Computed values

With RPBE on r²SCAN+rVV10 geometries, we obtain for a wurtzite-type Al$_{0.67}$Sc$_{0.33}$N(0001) capacitor with Ti-terminated TiN(111) electrodes at zero bias (8 cation planes thick, ordered alloy with zigzag chains of the rarer cation, rock-salt TiN strained to fit the film, abrupt single-domain model, with 1/3 H added for each outermost cation at its top interface, polarized away from the top interface) (remark: not checked against measurements; the electrode is strained by up to 5.6%; includes any change in the interface's reconstruction) an energy of H addition to the stoichiometric interface, relative to H$_2$ at 0 K, uncorrected of -0.06 eV per H added.
Calculations on a short-circuited TiN(111)/Hf$_{0.5}$Zr$_{0.5}$O$_2$(001)/TiN(111) capacitor with a polar Pca2_1 film and Ti-terminated electrodes (8 cation layers thick, ordered alloy, rock-salt TiN strained to match the film, abrupt interfaces, single domain, polarization referenced to cubic fluorite, 1/2 extra H per outermost cation at the top interface, polarization pointing away from that interface) with spin-polarized r²SCAN+rVV10 on geometries relaxed without spin (remark: not checked against measurements; the film became distorted at an interface; the reference film became distorted at an interface; includes any change in the interface's reconstruction) yield an energy of H addition to the stoichiometric interface, relative to H$_2$ at 0 K, uncorrected of -0.61 eV per H added.
Calculations on a polar orthorhombic Hf$_{0.5}$Zr$_{0.5}$O$_2$(111) thin film (space group Pca2_1) with iridium (111) top and bottom electrodes shorted together (6 cation planes thick, ordered alloy, fcc Ir strained to fit the film, abrupt single-domain model, polarization counted from cubic fluorite, with 1/2 H added for each outermost cation at its top interface, polarized toward the top interface) with LDA on r²SCAN+rVV10 geometries (remark: not checked against measurements; includes any change in the interface's reconstruction) yield an energy of H addition to the stoichiometric interface, relative to H$_2$ at 0 K, uncorrected of -0.54 eV per H added.
With RPBE on r²SCAN+rVV10 geometries, we obtain for a shorted capacitor of polar (Pca21) Hf0.5Zr0.5O2 (001) between O-ended RuO2(100) electrodes (8 cation planes thick, ordered alloy, rutile RuO2 strained to fit the film, abrupt single-domain model, polarization counted from cubic fluorite, with 1/2 H added for each outermost cation at its top interface, polarized away from the top interface) (remark: not checked against measurements; an energy is sensitive to spin; the reference film became distorted at an interface; includes any change in the interface's reconstruction) an energy of H addition to the stoichiometric interface, relative to H$_2$ at 0 K, uncorrected of -0.96 eV per H added.